Within LAK on r²SCAN geometries, an O atom (bonded to 1 In, 1 Ga and 2 Zn; 3.73 Å from the defect) at interstitial H (charge -1; as a hydroxyl; nearest metals Zn at 2.2 Å, Zn at 2.3 Å, Ga at 2.4 Å, In at 2.7 Å and In at 3.0 Å) in amorphous InGaZnO₄ (remark: such values missed their lab check; a learned potential made the glass; it may ionize in a larger cell; metals trap two of the electrons, and in HSE06 such forms are almost never as stable as charge +1; includes a lasting rearrangement of the glass) is found to have an oxygen-17 quadrupolar coupling C_Q of 2.54 MHz.